Computed values

alpha-Al2O3 (space group R-3c), W(Al) defect, charge +3; HSE; on-site force constant of W (softest direction) 44.7 eV/Å²; on-site force constant of W (intermediate direction) 50.8 eV/Å²; on-site force constant of W (stiffest direction) 50.8 eV/Å²
cubic GaP, W(Ga) defect, charge +1, 2 unpaired electrons; r²SCAN; on-site force constant of W (in any direction) 19.6 eV/Å²